DFT results

C [Fd-3m], interstitial zinc atom (Zn_i) | HSE06 (remark: a lower state may be missing; not converged with the cell's size; the host's gap may be too narrow; this method missed its lab check) | (−/0) CTL above the VBM 2.68 eV | (−/0) CTL below the CBM 2.62 eV | (2−/−) CTL above the VBM 4.88 eV | (2−/−) CTL below the CBM 0.41 eV
alpha-Al2O3 [R-3c], interstitial Ta, in its lowest form at each charge | DD-r2SCAN (remark: not checked against measurements) | (+/3+) CTL above the VBM 6.34 eV | ∂(ε(+3/+1) − E_VBM)/∂P -10 meV/GPa | d(EC − ET)/dp, +3/+1 level 60 meV/GPa
zinc-blende GaP, iridium-for-gallium substitution (Ir_Ga), most stable geometry for each charge state | HSE06 (remark: the spin is unsure; not checked against measurements) | (0/+) CTL above the VBM 0.65 eV | ∂(ε(+1/0) − E_VBM)/∂P -16 meV/GPa | d(EC − ET)/dp, +1/0 level -4 meV/GPa
rhombohedral LaAlO3 [R-3c], F on O's site next to Sr on La's site, in its lowest form at each charge | HSE06 (remark: not checked against measurements) | (0/+) CTL above the VBM 0.09 eV